First-principles data

β-PrZnPO (R-3m); HSE06 hybrid DFT (remark: 4f levels left out); calculated minimum vertical gap between the valence and conduction bands: 2.01 eV; calculated band gap with SOC: 1.98 eV
layered perovskite NaLaTiO4; r2SCAN meta-GGA; crystallographic density Dx: 4.91 g/cm3; formation energy ΔEcp relative to the most competing phases: 2 meV atom⁻¹; E_coh: 6.25 eV per atom
orthorhombic InMoO4 (Cmmm); r2SCAN+U (remark: the magnetic order is undecided); magnetization M: 0.17 Bohr magnetons per atom
monoclinic Cd3Ni3(AsO4)4 (P21/c); r2SCAN+U; shear modulus G: 31 GPa; Young modulus: 82 GPa
half-Heusler TiNiSn; HSE06 with spin-orbit coupling where it matters, over all directions; conduction-band effective mass: 0.60 m0; vs experiment: electron mass = 1.9 m_e (half-Heusler, polycrystal, 1.3e+19 carriers per cm³, 298 K, density-of-states, derived from Seebeck coefficient and carrier density, minor Ti6Sn5 and Sn phases, Seebeck and Hall)
rhombohedral W6Mo (R-3); r2SCAN meta-GGA; formation energy from the elements: 0.00 eV per atom
orthorhombic Cr2SiO4 (Fddd); Boltzmann equation in r2SCAN+U; relative contribution of phonon coherences to the lattice thermal conductivity at 300 K (BTE, r2SCAN+U): 3.44 %; average frequency-normalised phonon broadening at 300 K from r2SCAN+U Boltzmann transport calculations: 1.37 %
Th3Cd2C (Cmmm); the bands' velocities (r2SCAN, with PBEsol's spin-orbit correction); r2SCAN plasma frequency: 3.21 eV
La3V2N6 (I4/mmm); DFT (PBEsol); electrical resistivity at 300 K: 70.4 μΩ·cm
CdSnSbP (Cc), (11-1) surface; r2SCAN meta-GGA; γ_surf: 0.56 J m⁻²
monoclinic CsCuSe2(001) (P21/c); r2SCAN meta-GGA; γ_surf: 0.14 J m⁻²
tetragonal Pd5Ag2Sn (I4/mmm); r2SCAN meta-GGA; magnetization M: 0.00 Bohr magnetons per atom